Task: estimate the LAK result for TiSnSi2S8 in P-42m, no. 111 (remark: doubtful: it includes the strain energy of another functional's geometry).
Answer: mixing enthalpy with respect to P-4m2 SnSiS4 and P-4m2 TiSiS4 6.253 meV atom⁻¹